{"compound": "Cu₃GaS₄", "space_group": "P4̄3m", "method": "r2SCAN", "net magnetic moment μ [μB/atom]": 0.00}